According to rev-vdW-DF2, the reaction MoCp(CO)3* → Mo(CO)3* + (Cp)* on Mo(110) (remark: this method puts whole depositions too far uphill) has a reaction energy E_rxn, non-interacting separate adsorbates of 0.39 eV.

At the rev-vdW-DF2 level, the decomposition of surface-bound CHNH₂ to surface-bound CHNH and hydrogen adatom on Ru(0001) (remark: not checked against measurements) shows a reaction energy E_rxn, non-interacting separate adsorbates of -0.46 eV.